formula & space group & system & theory & remark & result \\
\hline
calcium nickel antimonide CaNi$_{4}$Sb$_{2}$ & I4/mcm, #140 & (100) facet, 7.6 Å film & r2SCAN+rVV10 & - & electronic DOS in a window of about ±0.2 eV centered on the Fermi energy 0.769 states/eV per atom \\
Pt$_{3}$Cu intermetallic & R$\bar{3}$m, #166 & (11$\bar{2}$0) facet, 8.2 Å film & DFT (r2SCAN) & - & electronic DOS in a window of about ±0.2 eV centered on the Fermi energy 1.457 states/eV per atom \\
ScIrBi intermetallic & F$\bar{4}$3m, #216 & (110) facet, 9.0 Å film & DFT-PBEsol & - & electronic DOS in a window of about ±0.2 eV centered on the Fermi energy 0.790 states/eV per atom \\
WRu$_{12}$ intermetallic & Im$\bar{3}$, #204 & (001) facet, 10.7 Å film & HISS & - & electronic DOS in a window of about ±0.2 eV centered on the Fermi energy 0.761 states/eV per atom \\
ScPt4Al3 & R-3m & (11-20) surface, 10.7 Å film & r2SCAN+rVV10+SOC & - & electronic DOS in a window of about ±0.2 eV centered on the Fermi energy 0.360 states/eV per atom \\
TiAu$_{4}$ intermetallic & I4/m, #87 & (101) facet, 6.7 Å film & SOGGA & - & electronic DOS in a window of about ±0.2 eV centered on the Fermi energy 0.694 states/eV per atom \\
ZnSn$_{4}$ intermetallic & Ccce, #68 & (010) facet, 11.8 Å film & hybrid DFT (HSE06) & doubtful & electronic DOS in a window of about ±0.2 eV centered on the Fermi energy 0.341 states/eV per atom \\
PtPd$_{5}$GeSi$_{2}$(010) slab & Amm2, #38 & 5.6 Å film & hybrid DFT (HSE06) & - & electronic DOS in a window of about ±0.2 eV centered on the Fermi energy 0.150 states/eV per atom \\
zirconium cobalt silicide ZrCoSi & P4/nmm, #129 & (100) facet, 13.0 Å film & hybrid DFT (HSE06) & - & electronic DOS in a window of about ±0.2 eV centered on the Fermi energy 0.410 states/eV per atom \\
Zr$_{4}$NS(100) slab & I4$_{1}$md, #109 & 7.9 Å film & r2SCAN+SOC & - & electronic DOS in a window of about ±0.2 eV centered on the Fermi energy 0.845 states/eV per atom \\
HfTiMnRh intermetallic & P4mm, #99 & - & r2SCAN+rVV10 & - & electronic DOS in a window of about ±0.2 eV centered on the Fermi energy 0.222 states/eV per atom; average band velocity magnitude at E$_{F}$ 3.981 10⁵ m/s \\
NiSn$_{6}$Bi intermetallic & C2/m, #12 & (110) facet, 17.1 Å film & HISS & - & electronic DOS in a window of about ±0.2 eV centered on the Fermi energy 0.345 states/eV per atom \\
CrRu$_{3}$ intermetallic & Pmmn, #59 & (001) facet, 4.6 Å film & DFT-PBEsol & - & electronic DOS in a window of about ±0.2 eV centered on the Fermi energy 1.306 states/eV per atom \\
Ta$_{2}$Ru intermetallic & I4/mmm, #139 & - & HISS+SOC & - & electronic DOS in a window of about ±0.2 eV centered on the Fermi energy 0.448 states/eV per atom; average band velocity magnitude at E$_{F}$ 5.517 10⁵ m/s \\
barium ruthenium oxide BaRu$_{2}$O$_{8}$ & C2/m, #12 & (110) facet, 9.4 Å film & DFT-PBEsol & - & electronic DOS in a window of about ±0.2 eV centered on the Fermi energy 0.759 states/eV per atom; spin polarization ratio near the Fermi energy 75.42 %; maximum local spin moment 0.466 μ_B \\
Ti$_{5}$As$_{2}$S(100) slab & Pbam, #55 & 10.2 Å film & DFT-PBEsol & - & electronic DOS in a window of about ±0.2 eV centered on the Fermi energy 1.034 states/eV per atom \\
titanium tungsten oxide TiWO$_{3}$ & C2/m, #12 & (100) facet, 10.4 Å film & DFT (r2SCAN) & - & electronic DOS in a window of about ±0.2 eV centered on the Fermi energy 0.501 states/eV per atom \\
ScAl$_{2}$ intermetallic & P6$_{3}$/mmc, #194 & (10$\bar{1}$0) facet, 9.2 Å film & HISS & - & electronic DOS in a window of about ±0.2 eV centered on the Fermi energy 0.529 states/eV per atom \\
Ca$_{2}$Ag$_{3}$In$_{2}$ intermetallic & C2/m, #12 & (100) facet, 5.1 Å film & DFT (LDA) & doubtful & electronic DOS in a window of about ±0.2 eV centered on the Fermi energy 0.518 states/eV per atom \\
MgGa$_{12}$ intermetallic & Im$\bar{3}$, #204 & (001) facet, 7.7 Å film & hybrid DFT (HSE06) & doubtful & electronic DOS in a window of about ±0.2 eV centered on the Fermi energy 0.309 states/eV per atom \\
Sc2Ni6Si & - & (0001) film, about 11 Å thick (on the ordered crystal's own axes), with Fe for the outermost Ni & HISS & - & electronic DOS in a window of about ±0.2 eV centered on the Fermi energy 0.303 states/eV per atom; spin polarization ratio near the Fermi energy -7.05 %; maximum local spin moment 2.943 μ_B \\
LaRuSi2 & P21/m & (010) surface, 10.2 Å film & hybrid DFT (HSE06) & - & electronic DOS in a window of about ±0.2 eV centered on the Fermi energy 0.268 states/eV per atom \\
calcium nickel oxide CaNiO$_{3}$ & R$\bar{3}$c, #167 & (11$\bar{2}$0) facet, 5.3 Å film & BEEF-vdW & - & electronic DOS in a window of about ±0.2 eV centered on the Fermi energy 0.352 states/eV per atom \\
hafnium zirconium carbide HfZr$_{2}$C$_{3}$ & I4/mmm, #139 & (001) facet, 13.9 Å film & DFT (r2SCAN) & - & electronic DOS in a window of about ±0.2 eV centered on the Fermi energy 0.121 states/eV per atom \\